{"compound": "orthorhombic barium orthogermanate", "space_group": "Pnma, orthorhombic", "method": "r2SCAN", "F_vib including zero-point energy at 50 K [meV atom⁻¹]": 53, "F_vib including zero-point energy at 100 K [meV atom⁻¹]": 50, "F_vib including zero-point energy at 200 K [meV atom⁻¹]": 34, "F_vib including zero-point energy at 298 K [meV atom⁻¹]": 10, "F_vib including zero-point energy at 600 K [meV atom⁻¹]": -102, "F_vib including zero-point energy at 1000 K [meV atom⁻¹]": -308}
{"compound": "Li3GaSiO5", "space_group": "Pna21", "method": "r2SCAN", "F_vib including zero-point energy at 50 K [meV atom⁻¹]": 85, "F_vib including zero-point energy at 100 K [meV atom⁻¹]": 84, "F_vib including zero-point energy at 200 K [meV atom⁻¹]": 79, "F_vib including zero-point energy at 298 K [meV atom⁻¹]": 67, "F_vib including zero-point energy at 600 K [meV atom⁻¹]": 0.0, "F_vib including zero-point energy at 1000 K [meV atom⁻¹]": -143}
{"compound": "A-site-ordered perovskite Cr4Mn3LaO12", "method": "r²SCAN+U", "F_vib including zero-point energy at 50 K [meV atom⁻¹]": 72, "F_vib including zero-point energy at 100 K [meV atom⁻¹]": 72, "F_vib including zero-point energy at 200 K [meV atom⁻¹]": 65, "F_vib including zero-point energy at 298 K [meV atom⁻¹]": 52, "F_vib including zero-point energy at 600 K [meV atom⁻¹]": -24, "F_vib including zero-point energy at 1000 K [meV atom⁻¹]": -179}
{"compound": "monoclinic Ni2P5O15", "space_group": "P2/c, monoclinic", "method": "r²SCAN+U", "F_vib including zero-point energy at 50 K [meV atom⁻¹]": 95, "F_vib including zero-point energy at 100 K [meV atom⁻¹]": 93, "F_vib including zero-point energy at 200 K [meV atom⁻¹]": 86, "F_vib including zero-point energy at 298 K [meV atom⁻¹]": 72, "F_vib including zero-point energy at 600 K [meV atom⁻¹]": 0.0, "F_vib including zero-point energy at 1000 K [meV atom⁻¹]": -146}
{"compound": "MgO2", "space_group": "Pa-3", "method": "r2SCAN", "F_vib including zero-point energy at 50 K [meV atom⁻¹]": 79, "F_vib including zero-point energy at 100 K [meV atom⁻¹]": 79, "F_vib including zero-point energy at 200 K [meV atom⁻¹]": 74, "F_vib including zero-point energy at 298 K [meV atom⁻¹]": 63, "F_vib including zero-point energy at 600 K [meV atom⁻¹]": -5, "F_vib including zero-point energy at 1000 K [meV atom⁻¹]": -148}
{"compound": "tetragonal BaGeAs2", "space_group": "I-42d, tetragonal", "method": "r²SCAN+rVV10", "F_vib including zero-point energy at 50 K [meV atom⁻¹]": 24, "F_vib including zero-point energy at 100 K [meV atom⁻¹]": 18, "F_vib including zero-point energy at 200 K [meV atom⁻¹]": -8, "F_vib including zero-point energy at 298 K [meV atom⁻¹]": -45, "F_vib including zero-point energy at 600 K [meV atom⁻¹]": -202, "F_vib including zero-point energy at 1000 K [meV atom⁻¹]": -470}
{"compound": "monoclinic KGW", "method": "r2SCAN", "F_vib including zero-point energy at 50 K [meV atom⁻¹]": 67, "F_vib including zero-point energy at 100 K [meV atom⁻¹]": 65, "F_vib including zero-point energy at 200 K [meV atom⁻¹]": 54, "F_vib including zero-point energy at 298 K [meV atom⁻¹]": 35, "F_vib including zero-point energy at 600 K [meV atom⁻¹]": -58, "F_vib including zero-point energy at 1000 K [meV atom⁻¹]": -236}
{"compound": "rhombohedral BaMg2P2O8", "space_group": "R-3, rhombohedral", "method": "r2SCAN", "F_vib including zero-point energy at 50 K [meV atom⁻¹]": 89, "F_vib including zero-point energy at 100 K [meV atom⁻¹]": 87, "F_vib including zero-point energy at 200 K [meV atom⁻¹]": 80, "F_vib including zero-point energy at 298 K [meV atom⁻¹]": 66, "F_vib including zero-point energy at 600 K [meV atom⁻¹]": -7, "F_vib including zero-point energy at 1000 K [meV atom⁻¹]": -156}
{"compound": "hexagonal BaZnCO3F2", "space_group": "P63/m, hexagonal", "method": "r2SCAN", "F_vib including zero-point energy at 50 K [meV atom⁻¹]": 78, "F_vib including zero-point energy at 100 K [meV atom⁻¹]": 75, "F_vib including zero-point energy at 200 K [meV atom⁻¹]": 63, "F_vib including zero-point energy at 298 K [meV atom⁻¹]": 43, "F_vib including zero-point energy at 600 K [meV atom⁻¹]": -53, "F_vib including zero-point energy at 1000 K [meV atom⁻¹]": -232}
{"compound": "trigonal bismuth tin selenide (Bi4SnSe7)", "space_group": "P-3m1, trigonal", "method": "r²SCAN+rVV10", "F_vib including zero-point energy at 50 K [meV atom⁻¹]": 17, "F_vib including zero-point energy at 100 K [meV atom⁻¹]": 10, "F_vib including zero-point energy at 200 K [meV atom⁻¹]": -21, "F_vib including zero-point energy at 298 K [meV atom⁻¹]": -63, "F_vib including zero-point energy at 600 K [meV atom⁻¹]": -236, "F_vib including zero-point energy at 1000 K [meV atom⁻¹]": -525}
{"compound": "OsSbS", "space_group": "P21/c", "method": "r2SCAN", "F_vib including zero-point energy at 50 K [meV atom⁻¹]": 41, "F_vib including zero-point energy at 100 K [meV atom⁻¹]": 39, "F_vib including zero-point energy at 200 K [meV atom⁻¹]": 25, "F_vib including zero-point energy at 298 K [meV atom⁻¹]": 2, "F_vib including zero-point energy at 600 K [meV atom⁻¹]": -111, "F_vib including zero-point energy at 1000 K [meV atom⁻¹]": -320}
{"compound": "cubic sodium dysprosium palladium oxide (NaDyPd6O8)", "space_group": "Pm-3, cubic", "method": "r2SCAN", "F_vib including zero-point energy at 50 K [meV atom⁻¹]": 60, "F_vib including zero-point energy at 100 K [meV atom⁻¹]": 58, "F_vib including zero-point energy at 200 K [meV atom⁻¹]": 48, "F_vib including zero-point energy at 298 K [meV atom⁻¹]": 30, "F_vib including zero-point energy at 600 K [meV atom⁻¹]": -64, "F_vib including zero-point energy at 1000 K [meV atom⁻¹]": -244}
{"compound": "A15 Ti3Ir", "space_group": "Pm-3n", "method": "r2SCAN", "F_vib including zero-point energy at 50 K [meV atom⁻¹]": 31, "F_vib including zero-point energy at 100 K [meV atom⁻¹]": 27, "F_vib including zero-point energy at 200 K [meV atom⁻¹]": 8, "F_vib including zero-point energy at 298 K [meV atom⁻¹]": -22, "F_vib including zero-point energy at 600 K [meV atom⁻¹]": -156, "F_vib including zero-point energy at 1000 K [meV atom⁻¹]": -394}
{"compound": "RbCuF3", "space_group": "I4/mcm", "method": "r2SCAN", "F_vib including zero-point energy at 50 K [meV atom⁻¹]": 40, "F_vib including zero-point energy at 100 K [meV atom⁻¹]": 37, "F_vib including zero-point energy at 200 K [meV atom⁻¹]": 21, "F_vib including zero-point energy at 298 K [meV atom⁻¹]": -5, "F_vib including zero-point energy at 600 K [meV atom⁻¹]": -126, "F_vib including zero-point energy at 1000 K [meV atom⁻¹]": -345}
{"compound": "trigonal strontium tin iridium oxide (SrSnIrO6)", "space_group": "P-31c, trigonal", "method": "r2SCAN", "F_vib including zero-point energy at 50 K [meV atom⁻¹]": 66, "F_vib including zero-point energy at 100 K [meV atom⁻¹]": 63, "F_vib including zero-point energy at 200 K [meV atom⁻¹]": 53, "F_vib including zero-point energy at 298 K [meV atom⁻¹]": 35, "F_vib including zero-point energy at 600 K [meV atom⁻¹]": -56, "F_vib including zero-point energy at 1000 K [meV atom⁻¹]": -231}
{"compound": "Ca3Co(CN)3", "space_group": "P63/m", "method": "r2SCAN", "F_vib including zero-point energy at 50 K [meV atom⁻¹]": 85, "F_vib including zero-point energy at 100 K [meV atom⁻¹]": 83, "F_vib including zero-point energy at 200 K [meV atom⁻¹]": 73, "F_vib including zero-point energy at 298 K [meV atom⁻¹]": 55, "F_vib including zero-point energy at 600 K [meV atom⁻¹]": -33, "F_vib including zero-point energy at 1000 K [meV atom⁻¹]": -203}